DFT results

crystal & case & theory & remark & result \\
\hline
In_Ga at the Au(001)/GaAs(001) interface & 1.56·10¹⁴ at./cm² & r2SCAN & an idealized interface; this method failed its lab check on Si and Ge & dopant energy on the Ga sublattice deep inside GaAs, relative to the primary interface site 0.32 eV; energy at the Ga site in the seventh atomic layer of GaAs relative to the main interface site 0.31 eV; ΔE vs. main interface site (Ga site, 3rd atomic layer of GaAs) 0.28 eV; energy difference ΔE for Ga-site substitution in the first GaAs atomic layer, measured from the main interface site 0.00 eV \\
NiSi(100)/Si(111) interface with Al substituted for Si & 1.3·10¹⁴ at./cm² & HSE06 & the contact is strongly strained; an idealized interface; the same calculation in r2SCAN failed its lab check & relative energy when substituting for Si in the bulk-like region of Si (main interface site = 0) 1.79 eV; energy difference ΔE (substitutional site in the 3rd Si atomic plane minus main interfacial site) 0.99 eV; energy at the Si site in the second atomic layer of NiSi relative to the main interface site 0.00 eV; ΔE vs. main interface site (Si site, 3rd atomic layer of NiSi) 0.12 eV; dopant energy on the Si sublattice deep inside NiSi, relative to the primary interface site 0.44 eV \\
P segregated at the SiO$_{2}$/Si(111) interface on the Si site, abrupt interface model & 1.95·10¹⁴ at./cm² & HSE06 & energies inside the oxide are probably several eV too high; an idealized interface; this method failed its lab check & relative energy when substituting for Si in the bulk-like region of Si (main interface site = 0) 0.27 eV; solute energy relative to the main interface site (Si site, second atomic layer on the Si side) 0.00 eV; dopant energy on the Si sublattice deep inside SiO$_{2}$, relative to the primary interface site 4.92 eV \\
NiGe(101)/Ge(111) interface with N substituted for Ge & 1.79·10¹⁴ at./cm² & r2SCAN & another sort of site lies lower; an idealized interface; this method failed its lab check & relative energy when substituting for Ge in the bulk-like region of Ge (main interface site = 0) 2.10 eV; substitutional dopant energy in the sixth germanium atomic layer from the interface, referenced to the primary interface site 2.02 eV; energy difference ΔE (substitutional site in the 3rd Ge atomic plane minus main interfacial site) 1.76 eV; energy change on moving the impurity from the main interface site to a substitutional site in the first germanium atomic layer 1.06 eV; energy difference ΔE for Ge-site substitution in the first NiGe atomic layer, measured from the main interface site 0.00 eV; substitutional site energy on the Ge site at the interface, relative to the main interface site 0.59 eV \\
substitutional La on the Ti site at the TiSi(010)/Si(110) interface & 1.59·10¹⁴ at./cm² & HSE06 & the contact is strongly strained; a lone dopant may differ; an idealized interface; the same calculation in r2SCAN failed its lab check & energy change on moving the impurity from the main interface site to a substitutional site in the first silicon atomic layer -0.02 eV; energy at the Ti site in the second atomic layer of TiSi relative to the main interface site 0.00 eV; dopant energy on the Ti sublattice deep inside TiSi, relative to the primary interface site 2.97 eV \\
Ga_Ge at the GeO$_{2}$/Ge(111) heterointerface & 1.79·10¹⁴ at./cm² & r2SCAN & energies inside the insulator are largely the cost of charging the slab; an idealized interface; this method failed its lab check & relative energy when substituting for Ge in the bulk-like region of Ge (main interface site = 0) 0.22 eV; substitutional dopant energy in the sixth germanium atomic layer from the interface, referenced to the primary interface site 0.19 eV; energy difference ΔE (substitutional site in the 3rd Ge atomic plane minus main interfacial site) 0.11 eV; energy change on moving the impurity from the main interface site to a substitutional site in the first germanium atomic layer 0.00 eV; dopant energy on the Ge sublattice deep inside GeO$_{2}$, relative to the primary interface site 1.46 eV \\
substitutional Y on the Ni site at the NiSi(100)/Si(111) interface & 1.3·10¹⁴ at./cm² & r2SCAN & another sort of site lies lower; the contact is strongly strained; a lone dopant may differ; an idealized interface; this method failed its lab check & dopant energy on the Si sublattice deep inside NiSi, relative to the primary interface site 0.95 eV \\
ScSi(010)/Si(001) interface with As substituted for Si & 1.69·10¹⁴ at./cm² & r2SCAN & a lone dopant may differ; an idealized interface; this method failed its lab check & relative energy when substituting for Si in the bulk-like region of Si (main interface site = 0) 1.50 eV; substitutional impurity energy in the seventh atomic plane of silicon, referenced to the principal interface site 1.51 eV; energy difference ΔE (substitutional site in the 3rd Si atomic plane minus main interfacial site) 1.57 eV; energy change on moving the impurity from the main interface site to a substitutional site in the first silicon atomic layer 0.00 eV; ΔE vs. main interface site (Si site, 3rd atomic layer of ScSi) 0.48 eV; dopant energy on the Si sublattice deep inside ScSi, relative to the primary interface site 0.38 eV \\